Simulation summary

At the PBEsol (partly with r2SCAN force constants) + T-matrix and Boltzmann transport level, As at the In position in zinc-blende InP (space group F-43m, cubic) (zero net charge) (remark: the same calculation in r2SCAN missed its lab check; from a small supercell, whose images affect the defect strongly) shows a lattice thermal conductivity at 300 K (1e17 defects/cm³) of 50.4 W/(m K), a lattice thermal conductivity at 300 K (1e18 defects/cm³) of 45.4 W/(m K), a lattice thermal conductivity at 300 K (1e19 defects/cm³) of 30.9 W/(m K), a lattice thermal conductivity at 300 K (1e20 defects/cm³) of 15.0 W/(m K) and a lattice thermal conductivity at 300 K (1e21 defects/cm³) of 5.47 W/(m K).

According to RPBE-D3//r2SCAN+rVV10, CF3COOH adsorbed on a free monolayer of MoS2 (coverage 0.72 per nm², intact) (remark: not checked against measurements) has an adsorption energy (negative if bound) of -0.29 eV.